Computed values

* NaRb2As [P6_3/mmc, #194]: DFT (PBEsol) shear modulus (Hill average) 8.92 GPa, Young's modulus (Hill average) 22.26 GPa, elastic constant C11 29.82 GPa, elastic constant C12 10.81 GPa, elastic constant C13 8.62 GPa, elastic constant C33 19.63 GPa
* RbNaCdSe2 [Cccm]: DFT (PBEsol) energy of formation -0.92 eV per atom
* Pd2YSi2 [I4/mmm, #139]: hybrid DFT (HSE06) density of states within about 0.2 eV of the Fermi level 0.384 states/eV per atom
* BiHgCsF6 [P312, #149], neutral vacant fluorine site (Va_F), 27 atoms per supercell: PBE0 (remark: doubtful) calculated widest gap near the Fermi level 2.338 eV
* La5PSb4 [I4/mmm, #139]: DFT (PBEsol) bulk modulus 60 GPa
* Zr3Te [P4/mmm, #123], sulfur substituting for tellurium (S_Te), site fraction 1/8: DFT (r2SCAN) lattice constant a 3.717 Å, lattice constant c 6.435 Å, mean distance from the doped site to its 10 nearest neighbours 3.026 Å, change in volume per atom -1.439 %
* ZrNi2Si, (10-10) film, about 10 Å thick (on the ordered crystal's own axes): optB88-vdW calculated band gap 0.00 eV
* W13ZrB14 [C2, #5]: DFT (r2SCAN) density of states within about 0.4 eV of the Fermi level 0.350 states/eV per atom
* CaNi4Si2 [I4/mcm], (101) surface, 10.1 Å film: DFT (PBEsol) (remark: doubtful: the cells may differ in a second way, such as a distortion that only some of them made, so their differences needn't come from the stated change) surface energy 1.84 J/m²
* NaLaSe2 [R-3m]: sX-LDA calculated band gap 2.47 eV
* PtPd2Al [I4/mcm], (101) surface, 4.4 Å film: DFT (r2SCAN) work function 5.11 eV
* MoZr2Ge2 [P4/mbm, #127], (100) surface plane, 6.8 Å thin film: hybrid DFT (HSE06) work function 3.93 eV
* Cs2KRhCl6 [Fm-3m]: SG4 mean electronic relative permittivity 3.052, long-wavelength refractive index (mean over directions) 1.747, birefringence (extraordinary less ordinary index) 0.000
* EuLi2GeS4 [I-42m, #121], (100) surface plane, 16.2 Å thin film: PET-OMat-S (machine-learned potential) surface energy 0.36 J/m²
* SnLa2Ge2 [P4/mbm, #127], antimony substituting for tin (Sb_Sn), site fraction 1/6: DFT (PBEsol) density of states within about 0.4 eV of the Fermi level 0.463 states/eV per atom
* PdBaP [P2_13, #198]: r2SCAN+SOC density of states within about 0.4 eV of the Fermi level 0.415 states/eV per atom